Calculated properties

compound & space group & system & theory & remark & result \\
\hline
RuTi & Pm-3m & Ge on Ti's site & DFT-r2SCAN & - & Bader charge on Ge -0.02 e; local magnetic moment on Ge 0 μ_B; relaxation volume -2.3 Å^3; minimum Ge-Ru distance 2.66 Å; minimum Ge-Ti distance 3.03 Å \\
niobium carbide (NbC) & Fm-3m, no. 225 & Ge diffusing by the vacancy mechanism, replacing carbon, with a carbon-site vacancy as its partner & DFT-r2SCAN & - & QB(Ge, TS) from Bader charge analysis -0.70 e; local magnetic moment on Ge in the transition state 0 μ_B; relaxation volume ΔV_rel at the transition state 16.3 Å^3; minimum Ge-Nb distance at the transition state 2.23 Å; minimum Ge-C distance at the transition state 2.59 Å \\
interstitially incorporated Ge in amorphous AlN & - & charge q = 0, average of all cells & DFT-r2SCAN & a learned potential made the glass & Bader charge of Ge in the initial-state minimum before the hop -0.34 e; total magnetisation at the starting point of the migration path 0.0 μ_B; Ge nearest-neighbor distance before migration 1.93 Å; distortion energy of the amorphous matrix in the initial state of migration 4.27 eV \\
diamond-cubic Ge & - & In_Ge–Hᵢ, at the measured lattice, charge 0, atom: Ge with 1 H at 1.57 Å and 3 Ge at 2.43 Å, 1.6 Å from the defect & DFT-r2SCAN & - & net Bader charge on Ge in the ground state 0.22 e; Δq_Bader(Ge) relative to the pristine bulk 0.22 e \\
interstitially incorporated Ge in amorphous Ta₅₀Si₂₀N₃₀ & - & initially placed in the largest voids and relaxed, averaged over sites & DFT-r2SCAN & a learned potential made the glass & Bader charge of Ge at its equilibrium site -0.66 e; Bader atomic volume of Ge in the relaxed resting position 18.0 Å^3; Ge magnetic moment at the energy minimum 0 μ_B; dNN of Ge at its relaxed site 2.48 Å \\
alpha-Al2O3 & R-3c & Cl on O's site next to Ge on Al's site, charge -2, atom: Ge with 3 O at 2.05 to 2.11 Å, 1 Al at 2.46 Å and 1 Cl at 2.65 Å, part of the defect & DFT-r2SCAN & - & net Bader charge on Ge in the ground state 0.14 e \\
NiGe & Pnma & MnP-type structure, axes b < a < c & DFT-r2SCAN & - & QTAIM atomic charge of Ge surrounded by 6 Ni 0.18 e; q_Bader(Ni), site coordinated by 6 Ge + 4 Ni -0.18 e \\
alpha-quartz GeO₂ & - & Al_Ge–P_Ge, q = 0 & DFT-r2SCAN & - & Bader charge of one Ge atom 4.1 Å from the defect center 2.51 e; Bader charge of one Ge atom 4.5 Å from the defect center 2.54 e \\
cubic Y2O3 & Ia-3 & Ge on Y's site next to Ge on Y's site, charge 0, on the Y site with 6 O at 2.25 to 2.33 Å and the Y site with 6 O at 2.28 Å, atom: Ge with 3 O at 1.91 to 2.04 Å, part of the defect & DFT-r2SCAN & - & net Bader charge on Ge in the ground state 1.28 e \\
wurtzite AlN & - & Ge_Al–Hf_Al, charge -2, atom: Ge with 3 N at 2.01 to 2.14 Å and 1 Hf at 2.47 Å, part of the defect & DFT-r2SCAN & - & net Bader charge on Ge in the ground state 0.43 e \\